Calculated properties

cubic Y2O3 in #206, calcium substitutional on yttrium, charge 0, spin 1/2, on the Y site with 6 O at a mean 2.28 Å, about C1 symmetry, nucleus: Ca with 6 O at 2.29 to 2.52 Å, part of the defect, 2.52 Å from the atom with the most spin by r²SCAN on HSE06 geometries (remark: a lower, rearranged state exists) → quadrupole coupling constant e²qQ/h of ⁴³Ca -4.16 MHz, N↑ − N↓ in the atom's Voronoi cell -0.002 electrons
α-Al2O3, hydrogen at an interstitial site neighboring a calcium substitutional on aluminum, charge +1, spin 1/2, about C1 symmetry, nucleus: Ca with 7 O at 2.08 to 2.89 Å and 1 H at 2.15 Å, part of the defect, 3.99 Å from the atom with the most spin by HSE06 → quadrupole coupling constant e²qQ/h of ⁴³Ca -5.67 MHz, EFG asymmetry parameter η 0.11, N↑ − N↓ in the atom's Voronoi cell 0.016 electrons, local s-channel spin population (PAW-sphere projection) 0.004 electrons, atomic p spin population ρ_p (PAW sphere) 0.005 electrons, d-orbital spin population in the atom's PAW sphere 0.011 electrons